Calculated properties

Task: estimate the r2SCAN meta-GGA result for Ge2 Hf1 O6 Ti1 (Fm-3m) (using the Sn2HfTiO6 cell parameters).
Answer: average distance from each atom to its closest neighbor 2.141 Å and avg. NN distance at the Ge site (12 neighbors) 2.836 Å

Q: What does GGA-PBEsol give for N3 Ru2 Ta4 (C2/m)?
A: The mean atomic volume is 12.5 Å³/atom.

Q: What does r2SCAN meta-GGA give for Fe3Co2Ni (P-3m1)?
A: The near-Fermi-level density of states (DOS, window half-width ≈ 0.2 eV) is 1.137 states/eV per atom, the spin polarisation in the vicinity of the Fermi level is -75.86 % and the largest atomic spin magnetic moment is 3.059 μ_B.

Task: estimate the GGA-PBE result for La1 Lu1 O7 Si2 (C2) (remark: doubtful).
Answer: mh* (harmonic average over directions) 1.937 m_e

Q: What does PET-OMat-S (machine-learned potential) give for Al4 As1 P3 (Cm)?
A: The mean atomic volume is 21.5 Å³/atom.

Q: What does PBE0 give for GaAlAsBi (I212121) (-2% biaxial strain in the (001) plane)?
A: The computed Eg is 1.33 eV.

Task: estimate the GGA-PBEsol result for O4 Pd1 Pr2 (I4/mmm) (remark: doubtful: the cells may be in different spin or electronic states, so their differences needn't come from the stated change).
Answer: calculated density 8.190 g/cc, average distance from each atom to its closest neighbor 2.179 Å, unit-cell edge length a 3.985 Å, lattice parameter c 11.54 Å and avg. NN distance at the Pd site (4 neighbors) 1.993 Å

Q: What does MACE-MPA-0 (machine-learned potential) give for Mn6RuPd (P-6m2) (+0.75% biaxial strain in the (0001) plane)?
A: The mean atomic volume is 12.9 Å³/atom.

Q: What does GGA-PBEsol give for Bi1 Na2 Sb1 Te4 (C2/m)?
A: The calculated density is 5.853 g/cc, the average distance from each atom to its closest neighbor is 3.109 Å, the unit-cell edge length a is 15.24 Å, the b lattice parameter is 4.401 Å, the lattice parameter c is 7.611 Å and the lattice angle β of the conventional cell is 99.55 °.

Task: estimate the r2SCAN meta-GGA result for cubic caesium hexafluoroaluminate (+2% strain along [111], no Poisson relaxation).
Answer: computed Eg 7.25 eV

Task: estimate the AM05 result for Pd1 Sn1 Th1 (F-43m) (using the ThNiSn cell parameters) (remark: without LO-TO splitting).
Answer: top zone-centre optical mode 167 cm^-1

Task: estimate the GGA-PBE result for InB3P4 (P-43m) (on the lattice of GaB3P4) (remark: doubtful).
Answer: Voigt–Reuss–Hill shear modulus 79.11 GPa, modulus of elasticity (Hill average) 203.7 GPa, elastic modulus C11 248.5 GPa, elastic modulus C12 115.3 GPa, elastic modulus C44 88.78 GPa and Poisson's ratio νH in the Hill approximation 0.287